{"formula": "Au₉InSn₂", "sg": "#3", "case": "+1.2% biaxial strain parallel to (001)", "xc": "r²SCAN", "density of states within about 0.4 eV of the Fermi level [states/eV per atom]": 0.297, "mean in-plane stress, positive in tension [GPa]": 0.951}
{"formula": "PtGe2", "sg": "Pnnm", "xc": "SCAN", "density of states within about 0.4 eV of the Fermi level [states/eV per atom]": 0.337}
{"formula": "Ti3C2Ge", "sg": "P63/mmc", "case": "-1.5% biaxial strain in the (0001) plane", "xc": "GGA-PBE", "density of states within about 0.4 eV of the Fermi level [states/eV per atom]": 0.306}
{"formula": "VSi₂C₂Sn", "sg": "#156", "xc": "GGA-PBE", "density of states within about 0.4 eV of the Fermi level [states/eV per atom]": 0.453, "spin polarisation near the Fermi level [%]": 6.78, "largest spin moment on one atom [μB]": 1.933}